First-principles data

Task: estimate the DFT (PBEsol) result for calcium aluminum oxide (Ca6Al2O) (C2/m, #12).
Answer: formation energy per atom -0.75 eV/atom

Task: estimate the DFT (PBEsol) result for strontium aluminum niobium oxide (Sr2AlNbO6) (I4/m, #87).
Answer: formation energy per atom -3.15 eV/atom

Task: estimate the mBEEF result for Mo3AsP2 (P-6m2, #187).
Answer: formation energy per atom -0.48 eV/atom

Task: estimate the DFT-LDA result for strontium indium oxide (SrIn2O4) (P21, #4) (remark: doubtful: it includes the strain energy of another functional's geometry).
Answer: formation energy per atom -2.17 eV/atom

Q: What does PET-OMAD-S (machine-learned potential) give for Zn2HgSbI3 (Pm, #6)?
A: The formation energy per atom is -0.39 eV/atom.

Task: estimate the r2SCAN+rVV10 result for the Hf-Fe-Ga compound HfFeGa5 (P4/mmm, #123).
Answer: formation energy per atom -0.28 eV/atom

Task: estimate the hybrid DFT (HSE06) result for the Zn-Zr compound ZnZr3 (P63/mmc, #194).
Answer: formation energy per atom -0.05 eV/atom

Q: What does DFT-LDA give for Cs2PbClBr5 (I4mm, #107)?
A: The formation energy per atom is -1.46 eV/atom.

Task: estimate the hybrid DFT (HSE06) result for the Nb-Ni compound NbNi2 (Immm, #71) (remark: doubtful: it includes the strain energy of another functional's geometry).
Answer: formation energy per atom -0.18 eV/atom

Task: estimate the r2SCAN+D3(BJ)-ATM result for In2Al3As4Sb (Cm).
Answer: formation energy per atom -0.44 eV/atom

Q: What does DFT (r2SCAN) give for Zn4SeTe3 (R-3m)?
A: The formation energy per atom is -0.28 eV/atom.

Q: What does DFT-LDA give for cesium lithium zinc oxide (CsLiZnO2) (I-4m2, #119)?
A: The formation energy per atom is -1.89 eV/atom.

Task: estimate the DFT-LDA result for hafnium tin oxide (HfSnO) (P3m1, #156).
Answer: formation energy per atom -1.75 eV/atom

Task: estimate the TM result for ordered Hg0.25Mg0.75Te0.75Se0.25 (Pm, #6).
Answer: formation energy per atom -0.70 eV/atom

Q: What does SCAN+rVV10 give for Al5P3Se3 (Pmm2, #25)?
A: The formation energy per atom is -0.84 eV/atom.

Q: What does DFT (PBEsol) give for the Mg-Zn-Sn compound MgZnSn (P63/mmc, #194)?
A: The formation energy per atom is -0.06 eV/atom.

Task: estimate the DFT-LDA result for ordered K0.5Rb0.5AlTe2 (P2/m, #10).
Answer: formation energy per atom -0.74 eV/atom

Task: estimate the DFT (r2SCAN) result for the Sr-Mg-In compound SrMg6In2 (P4/mmm, #123).
Answer: formation energy per atom -0.19 eV/atom

Q: What does PET-MAD-S 1.6 (machine-learned potential) give for RbSbTe2 (R3m, #160)?
A: The formation energy per atom is -0.62 eV/atom.

Q: What does hybrid DFT (HSE06) give for InAl3N3P (Pm, #6) (remark: doubtful: it includes the strain energy of another functional's geometry)?
A: The formation energy per atom is -0.82 eV/atom.

Task: estimate the DFT (PBEsol) result for the Sc-Ru-Ni compound Sc2RuNi (P4/mmm, #123).
Answer: formation energy per atom -0.56 eV/atom

Task: estimate the DFT (PBEsol) result for TiNbCN (P4mm, #99).
Answer: formation energy per atom -1.19 eV/atom

Q: What does PET-OMat-S (machine-learned potential) give for Ni6Zn2C (Fm-3m)?
A: The formation energy per atom is -0.19 eV/atom.

Task: estimate the DFT (r2SCAN) result for InGa3N2As2 (P3m1).
Answer: formation energy per atom -0.07 eV/atom

Q: What does DFT (r2SCAN) give for ordered Mg0.4Cd0.2Zn0.4S (R3m, #160)?
A: The formation energy per atom is -1.21 eV/atom.

Q: What does MS-B86bl give for ordered Hf0.5Zr0.5Sb0.5P0.5 (R3m, #160)?
A: The formation energy per atom is -1.06 eV/atom.

Task: estimate the optB86b-vdW result for the Y-Ni-Cu-Al compound Y3NiCu2Al3 (P-62m, #189) (remark: doubtful: it includes the strain energy of another functional's geometry).
Answer: formation energy per atom -0.54 eV/atom

Q: What does DFT (PBEsol) give for MnCoNiTl (F-43m)?
A: The formation energy per atom is 0.24 eV/atom.

Q: What does r2SCAN+D3(BJ) give for the Ba-Sr-Zn-Al compound BaSrZnAl (R3m, #160) (remark: doubtful: it includes the strain energy of another functional's geometry)?
A: The formation energy per atom is -0.18 eV/atom.

Q: What does DFT (r2SCAN) give for ordered Mg0.5Cd0.5Se (I41/amd, #141)?
A: The formation energy per atom is -1.04 eV/atom.

Q: What does optB86b-vdW give for ordered Sn0.5Ge0.25Si0.25 (R3m, #160) (remark: doubtful: it includes the strain energy of another functional's geometry)?
A: The formation energy per atom is 0.12 eV/atom.

Q: What does hybrid DFT (HSE06) give for BaSrCu2Ga2 (P-3m1)?
A: The formation energy per atom is -0.22 eV/atom.